Calculated properties

monoclinic ZrO$_{2}$ (P2$_{1}$/c), complex formed by Ge at the Zr position and Si at the Zr position, charge +1, spin 1/2, about C1 symmetry, nucleus: Zr with 7 O at 2.04 to 2.27 Å, 2.25 Å from the atom with the most spin
functional: DD-PBE0 on HSE06 geometries
remark: the sign means little, as η is near 1
quadrupole coupling eQVzz/h of ⁹¹Zr: 19.7 MHz